When unstrained ZnTe (cubic, F-43m) is measured, the band gap is 2.25 eV (300 K).
Task: estimate the r2SCAN meta-GGA result for ZnTe (P6422) (-2.4% biaxial strain in the (11-20) plane).
Answer: computed band-gap energy 0.94 eV

Q: What does HSE06 hybrid DFT give for PdCuSn4 (P4/mmm) (+1.5% uniaxial strain along [001])?
A: The computed band-gap energy is 0.00 eV.

Q: What does HLE17 give for KReF₆ (Fm3̄m) (+3% uniaxial strain along [110])?
A: The computed band-gap energy is 0.00 eV.

Task: estimate the HSE06+D3 result for carbon dioxide (P4₂/mnm) (at 1 GPa).
Answer: computed band-gap energy 8.38 eV

Q: What does r2SCAN meta-GGA give for La₁₂Pb₃Al (P4/mmm)?
A: The computed band-gap energy is 0.00 eV.

Task: estimate the r²SCAN+D3(BJ) result for orthorhombic Ti₃Sn (-4.5% biaxial strain in the (001) plane, other dimensions held).
Answer: computed band-gap energy 0.00 eV

Q: What does DFT (PBEsol) give for Y3Sc3Ta2O14 (C2) (on the lattice of Y3Lu3Ta2O14)?
A: The computed band-gap energy is 3.48 eV.

Q: What does HSEsol give for Ba2SrZr2HfO9 (P-3m1)?
A: The computed band-gap energy is 4.78 eV.